First-principles data

## cyclo[CCHCH(O)CHCH]* → cyclo[CCHCHCHCH]* + O* on Pt(111)
optB88-vdW//rev-vdW-DF2 results
remark: the same calculation in rev-vdW-DF2 missed its lab check
activation barrier from the adsorbed reactant: 0.90 eV